Simulation summary

Compound	Symmetry	Case	Functional	Remark	Result
OH⁻/N(CH₃)₄⁺-driven aqueous cleavage of the Si-N bond in the SiO_xN_y model cluster Si(OSiH₃)(NH₂)₂-NHSiH₃	-	3 further explicit waters, etchant at 1 mol/L, its parts already together, associative path	ωB97M-V/SMD//B3LYP-D4	this method missed its lab check	electronic energy of the reactant complex relative to the isolated reactants -47.4 kJ/mol; electronic energy of the first transition state (Si-O bond formation) relative to the separated reactants -19.3 kJ/mol; electronic energy of the first intermediate (adduct) relative to the separated reactants -76.4 kJ/mol; relative electronic energy of TS2 (H transfer, separated reactants as zero) -31.9 kJ/mol; E_elec rel. to isolated reactants (2nd intermediate, adduct) -44.0 kJ/mol; TS3 electronic energy (Si-N bond breaks, vs. free reactants) -33.0 kJ/mol
bare Ge(100) p(2×2) surface with tilted dimers	-	C atom (in C9H24HfN3; bonded to 3 H and N; one of 3 alike) of the adsorbed product of the step Hf(NEtMe)4 → Hf(NEtMe)3* + NEtMe*, coverage 0.78 per nm²	PBEsol ΔSCF on r2SCAN+rVV10 geometries	not checked against measurements; the product may have lower forms	C 1s binding-energy shift relative to gas-phase Hf(NEtMe)4 (C bonded to 3 H and N), averaged over 4 atoms of this kind -0.34 eV
α-quartz GeO2	P3121	F on O's site next to Y on Ge's site, charge -1, spin 1/2, about C1 symmetry, nucleus: O with 1 Ge at 1.69 Å and 1 Y at 2.09 Å, 3.38 Å from the atom with the most spin	DD-PBE0 on HSE06 geometries	this charge is never the stable one	a_iso(¹⁷O) -16.1 MHz; anisotropic part b of the ¹⁷O hyperfine interaction (A∥ = a_iso + 2b) -1.29 MHz; ¹⁷O NQCC -6.47 MHz; site spin magnetisation (Voronoi-cell integration) 0.023 electrons
β-Si₃N₄(101̄0) with 4.5 NH₂ and 4.5 NH per nm², after adsorbing 1.5 HCl per nm²	-	1.32 nm² cell	HSE06//r2SCAN+rVV10	-	vacuum-referenced VBM of the slab's upper half -6.05 eV; E_CBM − E_vac for the slab's top half -1.36 eV
amorphous InGaZnO4 of low density (4.75 g/cm³)	-	O atom (bonded to 3 In; 3.33 Å from the defect) at an O vacancy holding one H (charge -1; as H on metal; the missing O was bonded to 2 In, 1 Ga and 1 Zn; nearest metals In at 1.7 Å, Ga at 2.0 Å, In at 2.4 Å, Zn at 2.7 Å and Zn at 3.4 Å)	LAK on r2SCAN geometries	such values missed their lab check; a learned potential made the glass; it may ionize in a larger cell; metals trap two of the electrons, and in HSE06 such forms are almost never as stable as charge +1	¹⁷O quadrupole coupling constant (C_Q) 4.97 MHz
a-Ga-Zn-O (cation ratio Ga:Zn = 1:1)	-	O atom (bonded to 2 Ga and 1 Zn; 3.19 Å from the defect) at an O vacancy (charge +2; the missing O was bonded to 2 Ga and 1 Zn; nearest metals Ga at 2.0 Å, Ga at 2.4 Å, Zn at 2.7 Å, Ga at 3.5 Å and Ga at 3.7 Å)	r²SCAN	not checked against measurements; a learned potential made the glass; without the cell's charged background, about 0.2 eV higher per unit of positive charge; with the core hole its sign may differ	initial-state O 1s core-level binding energy shift relative to the O average in the defect-free film 0.53 eV; O 1s binding energy shift in the initial-state approximation, relative to the same atom without the defect 0.28 eV
the reaction N2H4* → NH2NH* + H* on Ru(10-15) precovered with 8.9 O per nm²	-	1.35 nm² cell	harmonic transition-state theory on optB88-vdW//rev-vdW-DF2	the same calculation in rev-vdW-DF2 missed its lab check on clean surfaces' barriers; the layer rearranges into a higher form than its reference, and a lower one may exist; the search may have missed a lower arrangement of the layer	log10 of the forward rate constant in s⁻¹ at 200 °C 0.1; log10 of the forward rate constant in s⁻¹ at 300 °C 2.5; log10 of the forward rate constant in s⁻¹ at 400 °C 4.1; log10 of the reverse rate constant in s⁻¹ at 300 °C, per site at unit coverages 7.6
amorphous Ga₂O₃	-	Ga atom (bonded to 5 O; to 6 O without the defect; 2.64 Å from the defect) at interstitial H (charge +1; as a hydroxyl; nearest metals Ga at 2.3 Å, Ga at 2.6 Å, Ga at 2.7 Å, Ga at 2.7 Å and Ga at 2.9 Å)	HSE06 on r2SCAN geometries	such values missed their lab check; a learned potential made the glass	⁷¹Ga quadrupole coupling constant (C_Q) -19.7 MHz
Si₀.₅Ge₀.₅(100) (2×1), H-capped on every dimer atom, with 0.8 nm⁻² of the H exchanged for Cl	-	recoil ejection of Cl from the surface, kick along the outward normal to the Cl atom, which has 1 Cl-Si bond to the surface and is outermost, 1.22 nm² cell at 0 K	RPBE on r2SCAN geometries	not checked against measurements	E_removal (neutral Cl to infinite separation, unrelaxed) 3.94 eV
V_N–H complex near the Si(001)/Si₃N₄ interface	-	2.1 Å into the amorphous Si3N4 from interface 1	HISS	one site in one model; a lower state of another sort isn't counted; includes a wider rearrangement of the stack; the defect moves or rebonds away from this site; not checked against measurements	passivation reaction energy ΔEr (products minus reactants, H₂ molecules as the atom reservoir, EF at mid-gap of Si) -3.10 eV
bare Al(111)	-	ordered monolayer of the amine C8H19N (R-NH2 → RNH2*, R = octyl), 4.15 molecules per nm², 2 per cell	BEEF-vdW on rev-vdW-DF2 geometries	not checked against measurements	work function of the bare surface 4.27 eV
transformation of C₆H₆* into CHCHCHCHCHCH* on rhodium (100)	-	-	optB88-vdW//rev-vdW-DF2	the same calculation in rev-vdW-DF2 missed its lab check	reaction barrier measured from the adsorbed reactant 1.64 eV; energy of the activated complex relative to the reactant in the gas phase -1.12 eV
amorphous 5:1:6 indium-gallium-zinc oxide	-	Ga atom (neighbours O at 1.79, 1.84 and 1.89 Å; nearest metal Zn at 2.78 Å; 1.64 Å from the defect) with the most spin in its sphere at an O vacancy holding one H (charge 0; as H on metal; the missing O was bonded to 1 In, 1 Ga and 2 Zn; nearest metals Ga at 1.6 Å, In at 2.0 Å, Zn at 2.6 Å, Zn at 2.7 Å and Zn at 2.7 Å)	LAK on r2SCAN geometries	not checked against measurements; a learned potential made the glass; it may ionize in a larger cell; the isotropic part lacks core polarization; this form is never the stable one in HSE06	isotropic ⁶⁹Ga hyperfine interaction A_iso 1221 MHz; ⁶⁹Ga principal HFCC (smallest in magnitude) 1160 MHz; intermediate-magnitude principal component of the gallium-69 hyperfine interaction 1162 MHz; ⁶⁹Ga hyperfine tensor eigenvalue of greatest magnitude 1341 MHz
oxidative reaction of H₂O₂ with the Si–H bond of the silicon model cluster SiH(SiH₃)F–H in aqueous medium	-	3 further explicit waters, etchant at 1 mol/L, multistep oxidation	r2SCAN-D4/SMD//B3LYP-D4	this method missed its lab check; the change with temperature is unreliable	log10 of the Eyring rate constant per bond (s⁻¹) at 80 °C and 1 M etchant 3.7
clean GaN(101̄0) surface	-	C atom (bonded to 3 H and N; one of 8 alike) of intact adsorbed Sn(NMe2)4, coverage 1.01 per nm²	r2SCAN ΔSCF on r2SCAN+rVV10 geometries	not checked against measurements	XPS chemical shift of C 1s relative to carbon bonded to 3 H and N in gaseous tetrakis(dimethylamino)tin -0.11 eV; initial-state component of the C 1s chemical shift with respect to C with one N and 3 H neighbours in tetrakis(dimethylamido)tin(IV) vapour 0.93 eV; final-state (screening) part of the C 1s shift relative to C bonded to 3 H and N in gaseous Sn(NMe2)4 -1.04 eV
Sn-O bond breaking by F⁻(aq) in SnO₂ modeled as a Sn(OH)F₂-OSn(OH)₃ cluster	-	3 further explicit waters, etchant at 1 mol/L, a path on which the metal first binds the new group	ωB97M-V/SMD//B3LYP-D4	this method missed its lab check; the metal has fewer neighbors than in many solids, so may react far more easily than its film; the metal may hold too few waters; ωB97M-V's barriers on metals are below measured ones; forms with a further bridge, which can be much lower, were left out	in vacuo electronic energy contribution to the free energy of activation at 25 °C 29.4 kJ/mol; implicit-solvent correction to the activation free energy at 25 °C 38.7 kJ/mol; zero-point vibrational energy (ZPVE) contribution to the Gibbs energy of activation at 25 °C -0.1 kJ/mol; thermal enthalpy component of the free energy barrier at 25 °C -0.8 kJ/mol; −TΔS‡ at 25 °C 1.3 kJ/mol